DFT results

w-AlN, V_N-Hf_Al complex, charge +1, spin 1/2, about Cs symmetry, nucleus: Al with 4 N at 1.87 to 1.90 Å, 3.28 Å from the atom with the most spin, mean of 2 alike; HSE06; quadrupole coupling constant CQ(²⁷Al): -2.73 MHz; quadrupole asymmetry parameter: 0.57; Voronoi spin population of the atom: 0.003 electrons; atomic s spin population ρs (PAW sphere): 0.001 electrons; p contribution to the site's PAW-sphere spin magnetisation: 0.002 electrons
α-Al2O3 in #167, La_Al-C_Al complex, charge +2, spin 1/2, about C1 symmetry, nucleus: Al with 6 O at 1.80 to 1.98 Å, 1.85 Å from the atom with the most spin; PBEsol on HSE06 geometries; quadrupole coupling constant CQ(²⁷Al): -6.99 MHz; Voronoi spin population of the atom: -0.003 electrons